Relaxed structures from a DFT study of Al(CH3)3 adsorbed on Al/Sc-terminated Al3Sc(111) precovered with 4.3 N(CH3)2 per nm²

They can include metastable forms and reference structures, such as a clean host or a free molecule. Learned potentials proposed many of the starting structures, and made any amorphous part.

A slab (Al49C13H39N5Sc16), relaxed in rev-vdW-DF2 with the first 32 atoms held:
122
Lattice="11.5808 0 0 -5.7904 10.0292 0 0 0 27.5" pbc="T T F"
Sc 0 0 6
Al 2.895 0 6
Sc 5.79 0 6
Al 8.686 0 6
Al -1.448 2.507 6
Al 1.448 2.507 6
Al 4.343 2.507 6
Al 7.238 2.507 6
Sc -2.895 5.015 6
Al 0 5.015 6
Sc 2.895 5.015 6
Al 5.79 5.015 6
Al -4.343 7.522 6
Al -1.448 7.522 6
Al 1.448 7.522 6
Al 4.343 7.522 6
Al 1.448 0.836 8.364
Al 4.343 0.836 8.364
Al 7.238 0.836 8.364
Al 10.133 0.836 8.364
Sc 0 3.343 8.364
Al 2.895 3.343 8.364
Sc 5.79 3.343 8.364
Al 8.686 3.343 8.364
Al -1.448 5.85 8.364
Al 1.448 5.85 8.364
Al 4.343 5.85 8.364
Al 7.238 5.85 8.364
Sc -2.895 8.358 8.364
Al 0 8.358 8.364
Sc 2.895 8.358 8.364
Al 5.79 8.358 8.364
Sc 2.934 1.723 10.709
Al 5.806 1.658 10.674
Al 1.442 4.203 10.744
Al 7.265 4.219 10.721
Al -2.849 6.696 10.742
Al 2.903 6.682 10.74
Sc 5.819 6.734 10.718
Al -1.435 9.195 10.738
Al 1.466 9.186 10.715
Al -0.004 1.615 10.754
Al -1.404 4.171 10.771
Al 4.412 4.167 10.818
Sc 0.023 6.706 10.76
Al -4.328 9.205 10.85
Al 4.355 9.204 10.802
Sc 8.707 1.696 10.86
Al 1.271 2.471 12.911
Al 2.963 0.007 12.964
Al 6.999 2.575 12.967
Al 5.872 5.104 13.005
Al 4.115 7.413 13.042
Al 2.763 9.819 13.032
Al 0.032 4.929 13.107
Al -1.47 7.546 13.149
Sc -0.015 10.009 13.113
Sc 2.893 4.874 13.216
Sc 8.703 4.94 13.169
Al 4.382 2.472 13.337
Al -4.199 7.526 13.333
Sc 5.742 9.951 13.526
Al 10.093 2.483 13.754
Al 1.351 7.438 13.958
N 3.698 3.487 14.923
N 8.843 3.537 14.95
N 6.719 8.402 14.987
H -2.015 5.567 15.128
N 10.832 1.295 15.197
H 2.087 2.12 15.17
H 4.225 9.353 15.191
H -0.986 9.728 15.234
H 6.607 0.064 15.259
H 7.749 1.745 15.288
H 5.359 6.811 15.31
H -3.479 10.003 15.301
H 5.455 4.63 15.362
C -2.467 4.739 15.735
C 2.855 2.63 15.769
C 8.004 2.685 15.798
H 0.214 3.089 15.791
C -3.892 9.127 15.826
C 10.133 0.2 15.866
C 4.659 4.069 15.874
H 1.575 5.079 15.875
H 3.403 6.641 15.897
C 6.085 7.415 15.872
C -0.113 9.997 15.867
H -0.103 5.655 16.008
N 1.352 7.198 16.034
H 7.063 3.194 16.053
H -3.04 8.494 16.129
H 9.114 0.448 16.207
C -0.215 2.182 16.239
H 8.182 5.127 16.184
H 5.479 0.95 16.322
H 3.455 1.857 16.288
H 6.835 6.733 16.316
C 0.917 5.826 16.361
H 3.111 8.317 16.428
H 2.347 3.226 16.547
H 5.136 3.279 16.486
C 2.749 7.29 16.504
H -1.749 4.567 16.555
H 4.147 4.753 16.577
H 8.512 2.436 16.748
H 5.556 7.901 16.712
H -4.384 9.493 16.748
H 4.919 9.889 16.744
H 0.568 1.677 16.834
H -1.008 2.488 16.944
H -1.926 6.998 17.128
Al 0.276 8.508 17.16
H 0.946 5.651 17.454
H 2.831 6.983 17.562
C -1.309 7.526 17.872
H 2.317 9.765 18.305
H -1.981 8.231 18.392
H -1.007 6.778 18.626
C 1.435 9.189 18.635
H 1.802 8.408 19.322
H 0.829 9.878 19.251

A slab (Al49C13H39N5Sc16), relaxed in rev-vdW-DF2 with the first 32 atoms held:
122
Lattice="11.5808 0 0 -5.7904 10.0292 0 0 0 27.5" pbc="T T F"
Sc 0 0 6
Al 2.895 0 6
Sc 5.79 0 6
Al 8.686 0 6
Al -1.448 2.507 6
Al 1.448 2.507 6
Al 4.343 2.507 6
Al 7.238 2.507 6
Sc -2.895 5.015 6
Al 0 5.015 6
Sc 2.895 5.015 6
Al 5.79 5.015 6
Al -4.343 7.522 6
Al -1.448 7.522 6
Al 1.448 7.522 6
Al 4.343 7.522 6
Al 1.448 0.836 8.364
Al 4.343 0.836 8.364
Al 7.238 0.836 8.364
Al 10.133 0.836 8.364
Sc 0 3.343 8.364
Al 2.895 3.343 8.364
Sc 5.79 3.343 8.364
Al 8.686 3.343 8.364
Al -1.448 5.85 8.364
Al 1.448 5.85 8.364
Al 4.343 5.85 8.364
Al 7.238 5.85 8.364
Sc -2.895 8.358 8.364
Al 0 8.358 8.364
Sc 2.895 8.358 8.364
Al 5.79 8.358 8.364
Sc 0.049 6.714 10.64
Al -0.023 1.624 10.718
Al 5.781 1.663 10.686
Al 1.449 4.234 10.744
Al 7.292 4.23 10.723
Sc 5.836 6.73 10.745
Al -1.413 9.196 10.736
Sc 2.878 1.702 10.795
Sc 8.673 1.678 10.773
Al 4.364 4.159 10.765
Al 2.929 6.699 10.779
Al -4.324 9.22 10.766
Al 1.51 9.172 10.772
Al 4.352 9.2 10.814
Al -1.412 4.165 10.879
Al -2.852 6.705 10.85
Al 7.025 2.539 12.936
Al 1.171 2.574 12.948
Al 5.795 4.963 12.903
Al -1.295 7.57 13.003
Al -2.813 9.934 13.047
Al 0.099 5.092 13.056
Al 4.239 7.47 13.123
Sc 0.03 10.026 13.132
Sc 2.933 4.904 13.228
Al 2.877 9.918 13.16
Al 4.326 2.427 13.333
Al -4.186 7.566 13.269
Al 10.036 2.434 13.356
Sc -5.745 9.985 13.442
Sc -2.88 4.998 13.452
Al 1.499 7.556 14.024
N 3.66 3.447 14.909
N 7.682 6.48 14.896
N 9.415 3.392 14.99
H -1.796 6.126 15.135
H 6.559 0.528 15.232
H 1.839 2.328 15.202
H 7.415 2.64 15.225
H -0.734 9.476 15.224
H 5.623 4.168 15.289
H 5.606 6.329 15.279
H -0.177 4.013 15.4
N -5.208 9.874 15.441
C -2.662 6.595 15.669
H -3.106 9.735 15.675
C 5.731 0.09 15.831
H 10.08 0.103 15.768
C 2.652 2.807 15.773
C 8.325 2.84 15.816
C 4.743 3.815 15.839
C 6.548 6.456 15.831
C -1.054 3.624 15.931
H -2.342 7.635 15.855
H 1.317 5.326 15.974
H 3.42 6.355 16.006
N 1.583 7.434 16.094
H 3.593 8.121 16.104
H 5.128 0.917 16.233
H 8.611 1.894 16.309
H -0.167 6.254 16.316
C -4.03 9.765 16.274
C 5.232 10.016 16.332
H 3.125 2.027 16.393
H -0.759 2.69 16.44
H 6.471 7.396 16.398
H 5.054 2.949 16.454
H 2.197 3.54 16.463
H 4.419 4.609 16.535
C 0.906 6.194 16.52
C 3.005 7.272 16.464
H 8.046 3.559 16.612
H 6.652 5.628 16.554
H -2.762 6.077 16.638
H -1.344 4.344 16.717
H -4.052 8.863 16.92
H 1.833 0.589 16.977
H -0.45 0.869 16.997
H 5.124 9.143 17.008
Al 0.773 8.935 17.222
H 1.036 6.017 17.604
H 3.126 7.196 17.561
H 8.83 0.234 17.708
H -1.438 7.624 17.981
C 2.198 9.84 18.274
C -0.608 8.178 18.447
H 7.522 0.654 18.817
H -1.069 9.025 18.989
H 2.632 9.184 19.048
H -0.18 7.52 19.223

A slab (Al49C13H39N5Sc16), relaxed in rev-vdW-DF2 with the first 32 atoms held:
122
Lattice="11.5808 0 0 -5.7904 10.0292 0 0 0 27.5" pbc="T T F"
Sc 0 0 6
Al 2.895 0 6
Sc 5.79 0 6
Al 8.686 0 6
Al -1.448 2.507 6
Al 1.448 2.507 6
Al 4.343 2.507 6
Al 7.238 2.507 6
Sc -2.895 5.015 6
Al 0 5.015 6
Sc 2.895 5.015 6
Al 5.79 5.015 6
Al -4.343 7.522 6
Al -1.448 7.522 6
Al 1.448 7.522 6
Al 4.343 7.522 6
Al 1.448 0.836 8.364
Al 4.343 0.836 8.364
Al 7.238 0.836 8.364
Al 10.133 0.836 8.364
Sc 0 3.343 8.364
Al 2.895 3.343 8.364
Sc 5.79 3.343 8.364
Al 8.686 3.343 8.364
Al -1.448 5.85 8.364
Al 1.448 5.85 8.364
Al 4.343 5.85 8.364
Al 7.238 5.85 8.364
Sc -2.895 8.358 8.364
Al 0 8.358 8.364
Sc 2.895 8.358 8.364
Al 5.79 8.358 8.364
Al 0.036 1.726 10.742
Sc 8.746 1.728 10.683
Al 4.317 4.187 10.732
Al 7.276 4.192 10.743
Sc 0.075 6.74 10.695
Al -4.346 9.187 10.688
Al -1.4 9.202 10.732
Al 4.355 9.208 10.742
Sc 2.905 1.661 10.769
Al 5.781 1.673 10.805
Al -1.412 4.212 10.84
Al 1.49 4.209 10.785
Al -2.896 6.685 10.811
Al 2.945 6.712 10.792
Sc 5.806 6.685 10.78
Al 1.491 9.231 10.854
Al 7.167 2.49 12.921
Al -1.49 7.508 12.924
Al 8.786 0.081 12.999
Al 5.719 4.808 12.962
Al 0.048 5.054 12.983
Al -2.986 9.818 12.963
Sc 0.023 0.019 13.078
Al 1.388 2.541 13.131
Al 4.329 7.629 13.146
Al 1.59 7.64 13.334
Al 4.246 2.455 13.36
Al -1.346 2.55 13.372
Al 7.147 7.511 13.403
Sc 2.901 5.035 13.483
Sc 8.648 4.994 13.463
Sc -0.033 10.021 13.454
N 4.742 1.457 15.018
N 9.512 3.467 15
N 7.705 6.458 15.007
N 0.889 8.499 14.99
H 3.128 0.064 15.264
H 7.983 2.023 15.265
H 5.919 5.306 15.303
H -0.494 6.917 15.273
H 2.401 9.973 15.322
H 6.153 2.995 15.399
H -0.385 4.735 15.378
H -2.34 7.879 15.358
N 2.844 5.06 15.568
H -0.023 1.026 15.666
H -5.053 9.424 15.712
H 1.687 3.308 15.82
C 3.764 0.745 15.852
C 5.464 2.343 15.948
C 8.711 2.59 15.861
C -1.092 4.081 15.911
C 6.685 5.855 15.875
H 3.974 6.824 15.872
C -3.05 7.262 15.92
C 0.171 7.56 15.863
C 1.789 9.248 15.88
C 0.065 0.087 16.249
H 4.852 9.653 16.274
H 3.088 1.448 16.381
H 9.351 1.864 16.4
H -0.502 3.31 16.437
C 2.167 4.101 16.415
C 3.492 6.016 16.444
H 0.875 6.903 16.405
H 2.487 8.582 16.42
H 4.76 2.992 16.502
H 6.165 6.632 16.466
H -3.681 7.934 16.53
H 4.283 0.141 16.622
H 8.158 3.172 16.622
H 7.146 5.149 16.593
H -2.483 6.624 16.622
H -0.437 8.098 16.614
H 1.203 9.805 16.637
H 6.042 1.761 16.69
H -1.606 4.683 16.686
H 1.386 4.588 17.041
H 2.869 3.619 17.133
H 4.263 5.529 17.079
H 2.768 6.478 17.152
Al 0.696 0.485 18.078
H -2.843 9.292 18.458
H -1.062 2.287 18.744
H 0.577 2.941 18.822
C -0.029 2.042 19.035
H -4.178 8.291 19.021
C -3.811 9.331 18.984
H -3.613 9.65 20.019
H -0.005 1.897 20.126

A slab (Al49C13H39N5Sc16), relaxed in rev-vdW-DF2 with the first 32 atoms held:
122
Lattice="11.5808 0 0 -5.7904 10.0292 0 0 0 27.5" pbc="T T F"
Sc 0 0 6
Al 2.895 0 6
Sc 5.79 0 6
Al 8.686 0 6
Al -1.448 2.507 6
Al 1.448 2.507 6
Al 4.343 2.507 6
Al 7.238 2.507 6
Sc -2.895 5.015 6
Al 0 5.015 6
Sc 2.895 5.015 6
Al 5.79 5.015 6
Al -4.343 7.522 6
Al -1.448 7.522 6
Al 1.448 7.522 6
Al 4.343 7.522 6
Al 1.448 0.836 8.364
Al 4.343 0.836 8.364
Al 7.238 0.836 8.364
Al 10.133 0.836 8.364
Sc 0 3.343 8.364
Al 2.895 3.343 8.364
Sc 5.79 3.343 8.364
Al 8.686 3.343 8.364
Al -1.448 5.85 8.364
Al 1.448 5.85 8.364
Al 4.343 5.85 8.364
Al 7.238 5.85 8.364
Sc -2.895 8.358 8.364
Al 0 8.358 8.364
Sc 2.895 8.358 8.364
Al 5.79 8.358 8.364
Al 0.035 1.735 10.73
Sc 8.748 1.726 10.687
Al 4.319 4.187 10.738
Sc 0.074 6.736 10.702
Al -4.339 9.182 10.676
Al -1.397 9.203 10.733
Al 4.342 9.202 10.729
Sc 2.905 1.661 10.774
Al 5.782 1.674 10.812
Al -1.415 4.212 10.839
Al 1.49 4.208 10.783
Al 7.279 4.192 10.751
Al -2.895 6.682 10.811
Al 2.943 6.708 10.787
Sc 5.806 6.687 10.784
Al 1.486 9.231 10.858
Al 7.173 2.491 12.93
Al -1.497 7.508 12.927
Sc 0.019 0.015 12.995
Al 8.787 0.078 13.008
Al 5.723 4.814 12.971
Al 0.046 5.041 12.985
Al -2.998 9.817 12.969
Al 1.388 2.52 13.144
Al 4.325 7.636 13.155
Al 1.585 7.632 13.336
Al -1.33 2.535 13.417
Al 4.255 2.459 13.362
Al 7.125 7.522 13.429
Sc 2.899 5.03 13.466
Sc 8.653 4.997 13.481
Sc -0.035 10.019 13.467
N 4.745 1.451 15.011
N 9.509 3.466 15.022
N 7.719 6.479 15.026
N 0.878 8.486 14.989
H 3.078 0.114 15.253
H 8.01 1.992 15.296
H 5.996 5.233 15.337
H -0.529 6.923 15.274
H 2.393 9.958 15.329
H 6.185 2.961 15.402
H -0.392 4.741 15.39
H -2.372 7.954 15.361
N 2.832 5.051 15.544
C 3.751 0.753 15.847
H 1.665 3.303 15.816
H 3.986 6.804 15.841
C 5.476 2.325 15.945
C 8.736 2.565 15.886
C -1.115 4.114 15.932
C 6.731 5.835 15.898
C -3.09 7.351 15.927
C 0.157 7.547 15.862
C 1.782 9.23 15.883
H 3.111 1.461 16.404
H 9.402 1.845 16.406
C 2.162 4.091 16.401
C 3.499 5.999 16.413
H 0.858 6.872 16.386
H 2.484 8.564 16.415
H 4.78 2.988 16.492
H -0.54 3.36 16.502
H 6.162 6.589 16.474
H -3.762 8.047 16.472
H 4.259 0.107 16.589
H 7.234 5.148 16.613
H -0.43 8.086 16.628
H 1.198 9.781 16.645
H 6.033 1.735 16.697
H 8.184 3.127 16.662
H -1.646 4.751 16.665
H -2.536 6.76 16.678
H 1.4 4.584 17.044
H 4.269 5.499 17.038
H 2.875 3.603 17.1
H 2.789 6.466 17.131
H 6.257 8.383 18.627
H 6.71 3.388 18.792
H 4.784 7.393 18.793
H 5.083 4.11 18.871
H -2.159 5.303 18.988
Al 6.907 5.944 19.233
H -2.319 7.071 19.16
C 5.792 7.565 19.202
C 6.096 4.151 19.298
C -2.727 6.103 19.49
H 5.658 7.947 20.229
H 6.011 3.827 20.351
H -2.496 6.012 20.566

A slab (Al48C10H30N5Sc16), relaxed in rev-vdW-DF2 with the first 32 atoms held:
109
Lattice="11.5808 0 0 -5.7904 10.0292 0 0 0 27.5" pbc="T T F"
Sc 0 0 6
Al 2.895 0 6
Sc 5.79 0 6
Al 8.686 0 6
Al -1.448 2.507 6
Al 1.448 2.507 6
Al 4.343 2.507 6
Al 7.238 2.507 6
Sc -2.895 5.015 6
Al 0 5.015 6
Sc 2.895 5.015 6
Al 5.79 5.015 6
Al -4.343 7.522 6
Al -1.448 7.522 6
Al 1.448 7.522 6
Al 4.343 7.522 6
Al 1.448 0.836 8.364
Al 4.343 0.836 8.364
Al 7.238 0.836 8.364
Al 10.133 0.836 8.364
Sc 0 3.343 8.364
Al 2.895 3.343 8.364
Sc 5.79 3.343 8.364
Al 8.686 3.343 8.364
Al -1.448 5.85 8.364
Al 1.448 5.85 8.364
Al 4.343 5.85 8.364
Al 7.238 5.85 8.364
Sc -2.895 8.358 8.364
Al 0 8.358 8.364
Sc 2.895 8.358 8.364
Al 5.79 8.358 8.364
Al -0.006 1.656 10.742
Al 5.78 1.689 10.675
Al 7.266 4.222 10.733
Sc 0.075 6.722 10.686
Sc 5.871 6.729 10.705
Al -1.442 9.194 10.728
Al 1.518 9.199 10.728
Sc 2.898 1.694 10.787
Sc 8.676 1.69 10.772
Al -1.454 4.177 10.808
Al 1.476 4.215 10.752
Al 4.336 4.188 10.804
Al -4.305 9.233 10.778
Al 4.385 9.217 10.78
Al -2.845 6.706 10.867
Al 2.938 6.705 10.852
Al -0.051 4.969 12.929
Al 5.75 4.976 12.929
Sc 5.815 0.01 12.99
Al 7 2.531 12.969
Al 1.241 2.559 12.971
Al 4.399 7.55 12.994
Al -1.312 7.576 13.02
Al 2.871 9.973 13.141
Al -2.81 9.954 13.152
Al -4.19 7.587 13.331
Al 4.289 2.426 13.436
Al 10.049 2.47 13.353
Al 1.517 7.622 13.427
Sc 0.017 -0.001 13.467
Sc 2.863 4.999 13.496
Sc 8.657 4.992 13.46
N 3.673 3.447 15.037
N 9.42 3.391 15.008
N 1.963 6.513 15.029
N 7.789 6.554 14.986
H 7.424 2.631 15.249
H 1.746 2.548 15.325
H -0.063 5.949 15.297
H 5.732 6.112 15.267
H -1.764 7.145 15.33
H -0.132 3.88 15.397
H 5.686 4.016 15.39
H 3.905 7.33 15.401
N 5.796 9.967 15.547
C 8.318 2.88 15.842
H 3.698 9.833 15.804
H 2.098 0.048 15.853
C 2.618 2.898 15.9
C -1.037 3.588 15.941
C 4.804 3.685 15.948
C 0.794 6.291 15.889
C 6.615 6.394 15.856
C -2.699 6.969 15.882
C 2.996 7.027 15.941
C 1.156 0.029 16.422
H 8.604 1.964 16.389
H 0.501 7.227 16.408
H 6.378 7.337 16.382
H -2.934 7.905 16.419
C 4.625 9.867 16.395
H 2.998 2.04 16.483
H -0.812 2.655 16.49
H 5.072 2.755 16.49
H 2.627 7.91 16.496
H 8.021 3.64 16.591
H 2.267 3.66 16.623
H 6.79 5.614 16.62
H -2.509 6.185 16.639
H -1.269 4.37 16.688
H 4.556 4.452 16.704
H 1.005 5.532 16.666
H 3.274 6.258 16.687
H 4.664 8.96 17.038
H 10.346 0.699 17.095
H 1.111 0.94 17.057
H -4.593 9.202 17.13
